Relaxed structures from a DFT study of Ni on In's site at the In core of the perfect 60° dislocation in InP (F-43m)

They can include metastable forms and reference structures, such as a clean host or a free molecule. Learned potentials proposed many of the starting structures, and made any amorphous part.

The defect in the dipole's cell (In287NiP288, charge -2, net moment 1 μB), relaxed in r2SCAN:
576
Lattice="19.6787 -20.5315 -0.9592 23.5939 20.5315 0.4259 0 0 16.707" pbc="T T T"
P 25.813 -0.456 -0.335
P 23.939 -3.843 -0.069
In 19.055 -2.975 -0.071
In 26.355 -2.978 -0.06
P 16.713 -3.883 0.039
P 21.713 -7.257 0.122
P 29.085 -7.193 0.129
In 24.12 -6.403 0.086
P 31.555 -3.588 0.075
P 21.505 -17.536 0.212
In 23.961 -16.661 0.204
P 24.132 -14.093 0.224
In 26.578 -13.258 0.227
P 26.639 -10.673 0.188
In 21.773 -9.819 0.2
In 29.075 -9.799 0.211
In 16.906 -6.423 0.208
In 31.512 -6.217 0.179
P 11.418 -0.633 0.237
In 16.757 -16.7 0.29
P 16.936 -14.139 0.348
In 19.328 -13.251 0.269
P 19.375 -10.691 0.264
In 14.617 -9.859 0.404
P 14.55 -7.325 0.412
In 34.162 -2.841 0.397
P 12.241 -10.727 0.544
In 12.061 -3.087 0.454
In 9.825 -6.622 0.646
P 42.133 -0.469 0.57
In 37.278 0.433 0.694
P 7.41 -7.338 0.772
P 9.802 -4.131 0.803
P 34.752 -0.354 0.834
P 37.954 2.942 0.81
In 5.351 -2.936 0.933
In 35.847 7.282 0.909
In 33.47 3.977 1.027
P 33.449 6.509 1.037
P 6.028 -0.448 1.141
In 1.303 0.463 1.1
In 31.018 10.674 1.117
In 8.562 0.383 1.164
P 9.207 2.897 1.193
P 31.16 3.004 1.177
In 28.665 7.349 1.195
P 28.617 9.877 1.217
In 11.792 3.609 1.276
P 11.771 6.256 1.252
P 26.317 6.408 1.313
In 14.187 7.216 1.316
P 14.206 9.83 1.251
P 21.484 9.812 1.341
In 16.643 10.681 1.318
In 23.884 10.689 1.313
P 23.947 13.248 1.346
P 16.722 13.261 1.316
In 26.341 14.15 1.303
P 16.859 2.956 1.441
In 26.483 3.855 1.384
P 19.115 6.39 1.38
In 21.523 7.249 1.373
In 19.169 14.097 1.359
P 19.399 16.654 1.42
P 26.538 16.701 1.396
In 21.85 17.544 1.434
P 14.923 -0.555 1.467
P 24.123 2.959 1.474
In 19.27 3.824 1.472
In 17.267 0.404 1.628
P 22.168 -0.462 1.712
P 29.575 -0.337 1.706
In 24.54 0.421 1.701
P 20.285 -3.85 2.038
In 22.67 -2.988 1.995
P 27.686 -3.79 2.057
In 15.502 -3.006 2.108
In 30.121 -2.836 2.1
P 25.378 -7.24 2.186
In 20.488 -6.401 2.204
In 27.802 -6.362 2.201
In 20.337 -16.665 2.306
P 20.518 -14.105 2.349
In 22.933 -13.234 2.313
P 22.99 -10.667 2.289
P 30.278 -10.719 2.312
In 25.412 -9.813 2.269
P 18.109 -7.28 2.296
P 32.73 -7.151 2.293
P 17.924 -17.575 2.355
In 15.785 -13.252 2.447
In 18.182 -9.829 2.356
In 35.202 -6.359 2.439
P 15.803 -10.707 2.48
In 13.361 -6.484 2.513
P 13.222 -3.961 2.52
P 35.39 -3.793 2.469
In 11.047 -9.918 2.648
In 37.901 -2.985 2.551
In 31.796 0.8 2.551
P 11.015 -7.407 2.716
P 38.57 -0.489 2.669
In 40.997 0.426 2.658
Ni 34.381 0.796 2.672
In 6.284 -6.447 2.878
In 8.772 -3.178 2.92
In 36.853 3.892 2.91
P 6.37 -3.91 3.003
P 36.997 6.429 2.983
P 34.525 2.969 3.084
In 32.257 7.356 3.12
P 2.432 -0.426 3.19
In 4.902 0.461 3.226
In 29.974 4.026 3.189
P 32.219 9.876 3.187
P 9.519 -0.733 3.284
P 5.47 2.992 3.25
In 7.982 3.796 3.277
P 8.102 6.382 3.28
P 29.865 6.546 3.258
In 10.567 7.193 3.327
In 27.447 10.721 3.321
In 13.004 10.763 3.324
In 13.557 0.258 3.431
P 13.137 2.842 3.387
P 15.451 6.372 3.421
In 25.125 7.27 3.403
P 17.859 9.815 3.415
P 25.068 9.824 3.394
In 20.282 10.669 3.431
P 20.36 13.233 3.448
P 27.479 13.262 3.379
In 22.776 14.113 3.443
P 27.686 2.979 3.456
In 15.555 3.785 3.497
In 22.911 3.834 3.549
P 22.74 6.392 3.463
In 17.876 7.239 3.459
P 23.003 16.67 3.518
In 25.421 17.59 3.496
P 20.524 2.968 3.578
In 28.15 0.438 3.69
P 18.549 -0.455 3.759
P 25.789 -0.464 3.804
In 20.928 0.423 3.77
P 23.938 -3.844 4.108
In 19.056 -2.973 4.106
In 26.354 -2.98 4.11
P 16.714 -3.88 4.215
P 31.6 -3.527 4.23
P 21.714 -7.256 4.298
P 29.101 -7.174 4.303
In 24.12 -6.403 4.262
P 21.506 -17.535 4.389
In 16.782 -16.686 4.45
In 23.963 -16.66 4.381
P 24.135 -14.091 4.401
In 26.581 -13.252 4.403
In 19.336 -13.244 4.443
P 19.378 -10.686 4.44
P 26.646 -10.666 4.364
In 21.776 -9.816 4.376
In 29.082 -9.784 4.385
In 16.909 -6.419 4.384
In 31.528 -6.167 4.35
P 11.418 -0.632 4.413
P 16.947 -14.13 4.521
In 34.249 -2.702 4.505
In 14.621 -9.851 4.58
P 14.553 -7.319 4.588
In 12.061 -3.086 4.63
P 34.969 -0.21 4.58
P 12.244 -10.709 4.722
In 9.825 -6.621 4.823
P 42.12 -0.461 4.753
In 37.434 0.424 4.751
P 7.41 -7.337 4.949
P 9.802 -4.13 4.98
P 37.998 2.947 4.953
In 5.351 -2.936 5.111
In 33.447 4.052 5.118
In 35.848 7.302 5.08
P 33.439 6.569 5.195
P 6.03 -0.448 5.32
In 8.563 0.384 5.341
In 1.296 0.463 5.283
P 31.062 3.276 5.328
In 31.017 10.674 5.292
P 9.209 2.899 5.37
P 11.773 6.258 5.429
In 28.673 7.336 5.366
P 14.207 9.834 5.427
P 28.619 9.868 5.395
In 31.53 0.768 5.496
In 11.794 3.611 5.453
In 26.484 3.856 5.522
P 26.319 6.409 5.486
In 14.189 7.219 5.493
In 21.526 7.248 5.548
P 21.486 9.811 5.518
In 16.644 10.688 5.497
In 23.887 10.688 5.489
P 23.949 13.247 5.524
P 16.722 13.27 5.491
In 19.169 14.103 5.539
In 26.342 14.151 5.479
P 14.923 -0.554 5.644
P 16.86 2.957 5.617
P 24.126 2.958 5.646
In 19.271 3.824 5.648
P 19.117 6.39 5.557
P 19.395 16.662 5.602
P 26.539 16.702 5.573
In 21.847 17.55 5.612
In 17.267 0.404 5.804
P 22.184 -0.457 5.889
P 29.322 -0.397 5.867
In 24.563 0.423 5.869
P 20.287 -3.847 6.215
P 27.69 -3.795 6.231
In 22.672 -2.985 6.17
In 30.131 -2.838 6.241
In 15.502 -3.005 6.285
In 25.413 -9.813 6.445
P 25.378 -7.241 6.361
In 20.49 -6.399 6.38
In 27.802 -6.365 6.372
P 17.926 -17.571 6.528
In 20.34 -16.664 6.483
P 20.519 -14.104 6.525
In 22.935 -13.233 6.49
P 22.991 -10.667 6.465
P 30.28 -10.714 6.486
In 18.185 -9.827 6.533
P 18.111 -7.277 6.473
P 32.732 -7.139 6.461
In 15.79 -13.247 6.618
In 35.197 -6.326 6.598
P 35.378 -3.743 6.621
P 15.806 -10.703 6.656
In 13.361 -6.482 6.69
P 13.222 -3.959 6.697
In 37.896 -2.973 6.732
In 11.046 -9.913 6.826
In 40.987 0.431 6.849
In 33.963 0.643 6.803
P 11.015 -7.403 6.894
P 38.544 -0.472 6.853
In 36.908 3.891 7.043
In 6.285 -6.446 7.056
In 8.772 -3.177 7.097
P 37.004 6.43 7.147
P 6.37 -3.909 7.181
P 34.526 3.124 7.194
In 32.252 7.362 7.297
P 2.433 -0.427 7.369
In 4.902 0.461 7.403
P 5.471 2.992 7.428
In 29.915 4.052 7.416
P 32.218 9.881 7.367
P 9.519 -0.733 7.463
In 7.983 3.798 7.454
P 8.103 6.385 7.456
P 29.856 6.57 7.463
In 10.569 7.197 7.503
In 27.448 10.722 7.494
In 13.006 10.771 7.496
In 13.557 0.258 7.608
P 13.138 2.843 7.564
P 27.639 3.018 7.65
P 15.453 6.373 7.598
P 22.74 6.392 7.64
In 17.878 7.239 7.636
In 25.126 7.269 7.577
P 17.862 9.816 7.589
P 25.07 9.823 7.571
In 20.284 10.669 7.608
P 20.361 13.234 7.625
P 27.479 13.263 7.555
In 22.778 14.114 7.62
In 15.557 3.785 7.674
In 22.913 3.835 7.721
P 23.003 16.671 7.693
In 25.422 17.588 7.674
P 20.525 2.968 7.754
P 18.551 -0.455 7.933
In 20.929 0.423 7.941
In 28.122 0.511 7.902
P 25.785 -0.456 8.002
P 23.942 -3.841 8.284
In 19.056 -2.974 8.282
In 26.358 -2.974 8.278
In 24.122 -6.401 8.437
P 16.714 -3.88 8.392
P 31.577 -3.552 8.412
P 26.644 -10.668 8.541
P 21.715 -7.255 8.475
P 29.094 -7.183 8.479
In 31.521 -6.197 8.526
P 21.507 -17.534 8.567
In 16.785 -16.69 8.623
In 23.963 -16.66 8.558
P 24.134 -14.091 8.578
In 26.581 -13.255 8.58
In 19.335 -13.246 8.618
P 19.378 -10.687 8.616
In 21.776 -9.816 8.552
In 29.08 -9.792 8.562
In 16.908 -6.42 8.561
P 11.418 -0.63 8.592
P 16.943 -14.131 8.696
In 34.206 -2.852 8.724
In 14.62 -9.853 8.755
P 14.552 -7.321 8.765
In 12.062 -3.084 8.808
P 12.244 -10.717 8.896
P 42.122 -0.462 8.933
P 34.931 -0.363 8.942
In 37.413 0.434 8.938
In 9.826 -6.619 9.001
P 7.411 -7.334 9.128
P 37.984 2.952 9.125
P 9.803 -4.129 9.157
In 35.853 7.293 9.248
In 5.35 -2.938 9.289
In 33.455 4.052 9.298
P 33.439 6.565 9.371
P 6.025 -0.448 9.5
In 8.559 0.383 9.519
In 1.297 0.465 9.46
P 9.207 2.898 9.548
P 31.083 3.226 9.494
In 31.019 10.678 9.472
In 11.792 3.611 9.629
P 11.773 6.259 9.604
In 28.657 7.366 9.556
P 14.207 9.836 9.599
P 28.615 9.89 9.58
In 26.453 3.872 9.731
P 19.12 6.391 9.734
P 26.311 6.421 9.673
In 14.188 7.22 9.667
In 21.528 7.248 9.727
P 21.488 9.812 9.697
In 16.642 10.696 9.665
In 23.889 10.687 9.667
P 23.949 13.247 9.703
P 16.716 13.281 9.652
In 19.166 14.105 9.713
In 26.344 14.146 9.659
P 14.926 -0.554 9.82
P 16.863 2.957 9.794
P 24.108 2.958 9.832
In 19.275 3.824 9.826
P 19.394 16.664 9.777
P 26.538 16.699 9.752
In 21.848 17.549 9.788
In 17.271 0.404 9.981
P 22.167 -0.462 10.069
P 29.316 -0.418 10.053
In 24.538 0.423 10.051
In 22.67 -2.988 10.346
In 31.411 0.873 10.342
P 20.286 -3.849 10.391
P 27.684 -3.798 10.408
In 30.132 -2.883 10.444
P 25.376 -7.242 10.538
In 15.503 -3.005 10.462
P 22.99 -10.667 10.642
In 25.412 -9.815 10.622
P 18.11 -7.278 10.649
P 32.728 -7.154 10.64
In 20.489 -6.401 10.557
In 27.801 -6.372 10.55
P 17.921 -17.572 10.705
In 20.337 -16.665 10.66
P 20.517 -14.104 10.702
In 22.933 -13.234 10.666
P 30.277 -10.721 10.664
In 18.185 -9.827 10.709
In 15.796 -13.245 10.796
P 15.805 -10.702 10.832
In 35.2 -6.371 10.787
P 35.384 -3.796 10.825
In 13.362 -6.484 10.867
P 13.223 -3.961 10.874
In 37.898 -2.984 10.91
In 11.049 -9.918 11.002
P 38.529 -0.474 11.029
In 40.981 0.43 11.024
P 11.016 -7.407 11.071
In 34.033 0.669 11.139
In 6.286 -6.45 11.236
In 36.936 3.907 11.232
In 8.772 -3.178 11.274
P 37.006 6.439 11.325
P 6.372 -3.913 11.358
P 34.547 3.153 11.378
In 32.261 7.361 11.48
P 32.22 9.879 11.545
P 9.52 -0.734 11.638
P 2.42 -0.424 11.553
In 4.894 0.461 11.583
P 5.466 2.991 11.607
In 7.979 3.795 11.631
In 29.918 4.065 11.592
P 8.101 6.381 11.633
P 29.861 6.574 11.634
P 13.138 2.842 11.739
In 10.566 7.191 11.68
In 27.449 10.719 11.688
In 13.004 10.757 11.674
P 27.48 13.26 11.738
In 13.558 0.257 11.783
P 27.648 3.009 11.826
In 15.557 3.785 11.849
P 15.452 6.373 11.772
P 22.74 6.392 11.822
In 17.875 7.243 11.809
In 25.124 7.272 11.768
P 17.857 9.821 11.761
P 25.069 9.825 11.753
In 20.281 10.673 11.783
P 20.356 13.239 11.802
In 22.774 14.116 11.797
P 20.525 2.967 11.937
In 22.912 3.835 11.914
P 22.998 16.674 11.874
In 25.418 17.591 11.85
P 18.551 -0.455 12.114
In 20.93 0.423 12.129
In 28.086 0.493 12.113
P 25.762 -0.471 12.18
P 23.937 -3.846 12.461
In 19.056 -2.974 12.46
In 26.353 -2.987 12.464
In 24.119 -6.405 12.615
P 16.714 -3.882 12.569
P 31.577 -3.568 12.602
P 21.494 -17.536 12.748
In 23.954 -16.662 12.737
P 26.641 -10.671 12.718
In 21.775 -9.818 12.729
In 29.077 -9.798 12.74
P 21.712 -7.257 12.652
P 29.09 -7.188 12.658
In 16.907 -6.422 12.738
In 31.52 -6.216 12.709
In 16.79 -16.69 12.807
P 24.13 -14.094 12.755
In 26.577 -13.258 12.757
In 19.334 -13.247 12.797
P 19.376 -10.688 12.794
P 11.419 -0.633 12.766
P 16.943 -14.132 12.875
In 14.619 -9.856 12.934
P 14.552 -7.323 12.942
In 34.209 -2.889 12.919
In 12.061 -3.087 12.984
P 12.243 -10.722 13.074
P 42.083 -0.453 13.129
In 37.451 0.427 13.146
In 9.825 -6.623 13.178
P 34.989 -0.417 13.198
P 7.412 -7.345 13.306
P 9.802 -4.133 13.334
P 37.991 2.951 13.31
In 35.853 7.288 13.434
In 5.351 -2.937 13.464
In 33.447 4.04 13.501
In 1.273 0.464 13.644
P 33.439 6.554 13.554
P 6.031 -0.449 13.671
In 8.563 0.383 13.694
P 9.208 2.897 13.723
P 31.079 3.201 13.662
In 31.021 10.665 13.656
In 11.793 3.609 13.805
P 11.772 6.256 13.781
In 14.188 7.215 13.844
In 28.677 7.327 13.757
P 14.207 9.829 13.777
P 28.622 9.86 13.763
In 16.643 10.685 13.847
In 23.883 10.689 13.844
P 16.718 13.268 13.845
In 26.34 14.153 13.833
In 26.486 3.861 13.933
P 19.114 6.391 13.908
P 26.32 6.41 13.854
In 21.522 7.249 13.903
P 21.483 9.812 13.871
P 23.948 13.248 13.876
In 19.164 14.107 13.894
P 26.539 16.702 13.925
P 14.922 -0.557 13.997
P 16.858 2.956 13.971
P 24.129 2.958 14.014
In 19.268 3.825 14.003
P 19.384 16.67 13.965
In 21.841 17.553 13.969
P 29.312 -0.431 14.235
In 17.265 0.403 14.157
P 22.183 -0.457 14.252
In 24.56 0.424 14.254
In 22.671 -2.986 14.526
In 31.427 0.836 14.508
P 20.286 -3.848 14.568
P 27.678 -3.805 14.589
In 15.501 -3.008 14.639
In 30.126 -2.894 14.635
P 25.372 -7.246 14.716
In 20.489 -6.4 14.734
In 27.796 -6.377 14.731
In 20.324 -16.669 14.843
In 22.928 -13.238 14.845
P 22.987 -10.671 14.82
P 30.276 -10.723 14.842
In 25.409 -9.819 14.8
P 18.11 -7.278 14.827
P 32.728 -7.162 14.823
P 17.904 -17.577 14.897
P 20.512 -14.108 14.881
In 18.185 -9.828 14.887
In 15.793 -13.247 14.977
P 15.805 -10.704 15.01
In 13.36 -6.487 15.044
In 35.197 -6.371 14.976
P 35.372 -3.797 15.032
P 13.222 -3.964 15.051
In 37.882 -2.973 15.1
In 11.046 -9.923 15.18
P 11.014 -7.412 15.248
In 40.935 0.428 15.233
P 38.464 -0.456 15.287
In 6.284 -6.447 15.409
In 34.023 0.655 15.354
In 36.935 3.897 15.425
P 6.371 -3.91 15.533
In 8.772 -3.178 15.45
P 37.006 6.432 15.507
P 34.55 3.138 15.567
P 2.434 -0.428 15.716
In 32.269 7.334 15.678
P 32.222 9.857 15.727
P 9.52 -0.734 15.814
In 4.902 0.461 15.753
P 5.469 2.991 15.78
In 7.981 3.795 15.806
In 29.991 3.98 15.849
P 8.1 6.381 15.81
P 29.882 6.508 15.828
P 13.136 2.841 15.917
In 10.566 7.19 15.857
In 25.12 7.271 15.941
P 17.858 9.813 15.942
P 25.066 9.825 15.925
In 27.443 10.726 15.851
In 13.004 10.752 15.852
P 27.477 13.265 15.909
In 13.557 0.257 15.961
P 27.684 2.983 16.017
In 15.555 3.784 16.028
P 15.45 6.371 15.951
P 22.736 6.393 15.994
In 17.875 7.237 15.988
In 20.28 10.668 15.959
P 20.36 13.232 15.975
In 22.776 14.113 15.972
P 23.003 16.67 16.044
In 25.422 17.588 16.025
P 20.522 2.968 16.109
In 22.91 3.835 16.085
P 18.545 -0.457 16.288
In 20.922 0.423 16.3
In 28.176 0.468 16.367
